r2SCAN meta-GGA run on Sr2Mn2O4Te in Pnma finished: formation energy per atom = -2.39 eV/atom
r2SCAN meta-GGA run on Am(CO3)F in P-62m finished: formation energy per atom = -2.61 eV/atom
r2SCAN meta-GGA run on Al2 Cu4 Zr1 in P2₁/m finished: formation energy per atom = -0.29 eV/atom
r2SCAN meta-GGA run on La1 O5 Rh2 in Pnma finished: formation energy per atom = -1.85 eV/atom
r2SCAN+rVV10 run on Pb6 S5 Se1 in C2/m finished: formation energy per atom = -0.67 eV/atom
r2SCAN meta-GGA run on Mg5Rh2ZnIn2 in P4/mbm finished: formation energy per atom = -0.27 eV/atom
r2SCAN meta-GGA run on Al3 Ga2 Ni1 Y3 in P-62m finished: formation energy per atom = -0.74 eV/atom
r2SCAN meta-GGA run on Ac1 Al3 Ca1 O7 in P2₁ finished: formation energy per atom = -3.44 eV/atom
r2SCAN+rVV10 run on C₁₃H₁₄ClN in P2₁ finished: formation energy per atom = -0.10 eV/atom
r2SCAN meta-GGA run on Ir1 O6 Rb2 Sr2 in C2/m finished: formation energy per atom = -1.88 eV/atom
r2SCAN+rVV10 run on Cl9 Cs2 Rb1 Sb2 in P-3m1 finished: formation energy per atom = -1.69 eV/atom
r2SCAN meta-GGA run on Cd1 O6 W1 Zr1 in P4₂nm finished: formation energy per atom = -2.55 eV/atom
r2SCAN meta-GGA run on Ca2 Ga1 P3 Pd7 in I-4m2 finished: formation energy per atom = -0.86 eV/atom
r2SCAN meta-GGA run on RaSrEuBiO6 in P-1 finished: formation energy per atom = -2.42 eV/atom
r2SCAN meta-GGA run on Al3 Ni1 in Cmcm finished: formation energy per atom = -0.36 eV/atom; vs observed: Al3 Ni1 (orthorhombic, Pnma): formation enthalpy -0.39 eV/atom (298 K)
r2SCAN meta-GGA run on Cu1 In2 Rh1 in P4/mmm finished: formation energy per atom = -0.22 eV/atom
r2SCAN meta-GGA run on Ga4 La2 Pd1 Zn3 in P-4m2 finished: formation energy per atom = -0.63 eV/atom
r2SCAN+U run on F8 Li2 Np1 Y1 in I-4 finished: formation energy per atom = -3.94 eV/atom
r2SCAN meta-GGA run on Eu1 S6 Sc3 in P2₁/m finished: formation energy per atom = -2.12 eV/atom
r2SCAN+U run on Cr2 F8 Fe1 Pb1 in P-1 finished: formation energy per atom = -2.59 eV/atom
r2SCAN+rVV10 run on Ba2 Br6 Na1 Tl1 in R3 finished: formation energy per atom = -1.98 eV/atom
r2SCAN+U+rVV10 run on Ce1 Cl8 Cu1 K2 in P-1 finished: formation energy per atom = -1.84 eV/atom
r2SCAN+rVV10 run on Hg2Sb3Br in C2/c finished: formation energy per atom = -0.17 eV/atom
r2SCAN meta-GGA run on O6 Ra5 Sr1 in C2/m finished: formation energy per atom = -2.58 eV/atom